Computed values

When the reaction Ge-O-H* + ZnEt2 → Ge-O-ZnEt* + C2H6 (next cycle's ligand exchange; following O-H* + GeCl4 → O-GeCl3* + HCl and then O-GeCl3* + H2O → O-GeCl2(OH)* + HCl and then O-GeCl2(OH)* + H2O → O-GeCl(OH)2* + HCl and then O-GeCl(OH)2* + H2O → O-Ge(OH)3* + HCl; the grafted Ge is bonded to one O of the surface) on (101)-oriented alpha-cristobalite SiO2 with a silanol number of 4.9 OH/nm2 (all single silanols) (1.63 nm² cell) is calculated with rev-vdW-DF2//r2SCAN+rVV10 (remark: r2SCAN+rVV10 missed its lab check on barriers; other bonds change too), the reverse barrier height measured from the adsorbed product state is 1.81 eV.
We ran HSE06-D3(BJ)//r2SCAN+rVV10 on the reaction N-H* + B2H6 → N-B2H5* + H2 (first ligand exchange) on β-Si3N4(0001) with 6.0 NH2 and 6.0 NH per nm² (1.50 nm² cell) (remark: r2SCAN+rVV10 missed its lab check on barriers; a higher saddle may lie on the way; other bonds change too; the saddle covers only a later part of the step; the saddle covers only part of the step) and found that its reverse reaction barrier relative to the adsorbed product state is 1.64 eV.